DFT results

Within r2SCAN, Sr3Cu2Fe2O5S2 [I4/mmm] (+2% biaxial strain in the (001) plane) is found to have a density of states N(E) averaged over approximately EF ± 0.4 eV of 0.226 states/eV per atom, a spin polarization near the Fermi level of -43.50 %, a largest atomic spin magnetic moment of 3.967 Bohr magnetons, an energy relative to the unstrained structure of 7.925 meV atom⁻¹ and an average of the two in-plane principal stresses (tension taken as positive) of 4.308 GPa.
Sn3ZnS4 [R-3m] was studied in PBEsol, where its atomic volume equals 21.6 A^3/atom.
Within OFR2, Co4MoNbNi2 [Cmmm] is found to have a net magnetic moment μ of 0.09 μ_B/atom.
Within LDA, TeAsCl [P3m1] is found to have a mh* (harmonic average over directions) of 0.909 mₑ.
LaNaO6Ta2 [Fm-3m] was studied in MACE-MPA-0 (machine-learned potential), where its E_f equals -2.88 eV/atom.
GaAlPSb [P3m1] was studied in LDA, where its E_f equals -0.20 eV/atom.
wurtzite HgS [P63mc] was studied in Stillinger-Weber (force field), where its shear modulus (VRH average) equals 24.23 GPa, its Young's modulus (Voigt–Reuss–Hill average) equals 65.04 GPa, its elastic stiffness constant C11 equals 102.8 GPa, its elastic stiffness constant C12 equals 54.02 GPa, its elastic stiffness constant C13 equals 49.01 GPa and its elastic stiffness constant C33 equals 107.7 GPa.
NbNi2TiZn2 [P-3m1] (biaxial ε∥ = -1.5%, (0001) plane) was studied in SevenNet-l3i5 (machine-learned potential), where its atomic volume equals 13.8 A^3/atom.